Simulation summary

Calculations on monoclinic ordered SnS$_{0.25}$Se$_{0.25}$Te$_{0.5}$ in P2/m (+3% biaxial strain parallel to (001), zero out-of-plane strain) with DFT-PBE yield an avg. NN distance r$_{NN}$ of 3.086 Å, a shortest Sn nearest-neighbour distance of 3.022 Å and a longest Sn–X distance (X = first-shell neighbor) of 3.264 Å.
With DFT-PBEsol, we obtain for a sheet of BiTeI (-1% biaxial strain in its plane) an avg. NN distance r$_{NN}$ of 3.088 Å, a vertical distance between the top and bottom atoms of 3.805 Å, a shortest Te nearest-neighbour distance of 3.018 Å and a longest Te–X distance (X = first-shell neighbor) of 3.018 Å.
With DFT-PBEsol, we obtain for a sheet of WSSe (+1% biaxial strain in its plane) an avg. NN distance r$_{NN}$ of 2.444 Å, a vertical distance between the top and bottom atoms of 3.357 Å, a shortest W nearest-neighbour distance of 2.400 Å and a longest W–X distance (X = first-shell neighbor) of 2.534 Å.
Calculations on a nanosheet of bismuth telluride (Bi$_2$Te$_3$) (biaxial strain ε$_∥$ = +2%) with DFT-PBEsol yield an avg. NN distance r$_{NN}$ of 3.094 Å, a vertical distance between the top and bottom atoms of 7.344 Å, a shortest Bi nearest-neighbour distance of 3.057 Å and a longest Bi–X distance (X = first-shell neighbor) of 3.239 Å.
With DFT-PBEsol, we obtain for TiVAl2 in Pmmm (on the lattice of TiVSi2) an avg. NN distance r$_{NN}$ of 2.534 Å and a ⟨d$_{NN}$⟩ (Al site, 12-fold coordination) of 2.679 Å.
Calculations on tetragonal ordered SrHf$_{0.5}$Zr$_{0.5}$O$_3$ in I4/m (-1.5% biaxial strain parallel to (001), zero out-of-plane strain) with DFT-PBE yield an avg. NN distance r$_{NN}$ of 2.177 Å, a shortest O nearest-neighbour distance of 2.066 Å and a longest O–X distance (X = first-shell neighbor) of 2.101 Å.
With DFT-PBEsol, we obtain for Pt3Ni3GeSi2 in I-4m2 (+1.5% biaxial strain in the (001) plane, other dimensions held) an avg. NN distance r$_{NN}$ of 2.397 Å, a shortest Si nearest-neighbour distance of 2.368 Å and a longest Si–X distance (X = first-shell neighbor) of 2.409 Å.
With r2SCAN+D3(BJ), we obtain for monoclinic ordered Zr$_{0.5}$Ti$_{0.5}$I$_4$ in C2 (-1.5% biaxial strain parallel to (100), zero out-of-plane strain) an avg. NN distance r$_{NN}$ of 2.712 Å, a shortest I nearest-neighbour distance of 2.573 Å and a longest I–X distance (X = first-shell neighbor) of 3.018 Å.
With DFT (LDA), we obtain for cubic InSi in F-43m an avg. NN distance r$_{NN}$ of 2.575 Å, an a-axis length of 5.946 Å and a ⟨d$_{NN}$⟩ (In site, 4-fold coordination) of 2.575 Å.
Calculations on wurtzite gallium antimonide (+2% biaxial strain parallel to (10-10), zero out-of-plane strain) with DFT-PBEsol yield an avg. NN distance r$_{NN}$ of 2.667 Å, a shortest Sb nearest-neighbour distance of 2.667 Å and a longest Sb–X distance (X = first-shell neighbor) of 2.700 Å.
Calculations on InSbOF5 in C2/m (+2.25% shear strain between [001] and [010]) with DFT-PBEsol yield an avg. NN distance r$_{NN}$ of 1.983 Å, a shortest F nearest-neighbour distance of 1.907 Å and a longest F–X distance (X = first-shell neighbor) of 2.209 Å.
Calculations on orthorhombic AsMg$_2$O$_5$ in Pnnm (ε = -3% along [010], all other strain components zero) with DFT-PBEsol yield an avg. NN distance r$_{NN}$ of 1.804 Å, a shortest As nearest-neighbour distance of 1.708 Å and a longest As–X distance (X = first-shell neighbor) of 1.708 Å.
With DFT-PBEsol, we obtain for orthorhombic ordered Zr$_{0.5}$Ti$_{0.5}$Si in Pmc2$_1$ (ε = +1% along [001], all other strain components zero) an avg. NN distance r$_{NN}$ of 2.534 Å, a shortest Si nearest-neighbour distance of 2.424 Å and a longest Si–X distance (X = first-shell neighbor) of 2.870 Å.
Calculations on a sheet of PbO (+1% biaxial strain in its plane) with DFT-PBEsol yield an avg. NN distance r$_{NN}$ of 2.227 Å, a vertical distance between the top and bottom atoms of 2.691 Å, a shortest Pb nearest-neighbour distance of 2.227 Å and a longest Pb–X distance (X = first-shell neighbor) of 2.481 Å.
With DFT-r2SCAN, we obtain for cubic double perovskite strontium magnesium tungstate (+3.6% biaxial strain parallel to (001), zero out-of-plane strain) an avg. NN distance r$_{NN}$ of 2.131 Å, a shortest O nearest-neighbour distance of 1.923 Å and a longest O–X distance (X = first-shell neighbor) of 2.154 Å.
With DFT-PBE, we obtain for Sr2LuIn in Fm-3m (on the lattice of Sr2LaIn) an avg. NN distance r$_{NN}$ of 3.676 Å and a ⟨d$_{NN}$⟩ (Lu site, 8-fold coordination) of 3.676 Å.